Computed values

Compound & Space group & Method & E$_{ads}$(H) on an anion [eV] \\
\hline
lead(II,IV) oxide(110) & P4$_2$/mbc, tetragonal & r2SCAN & -0.45 \\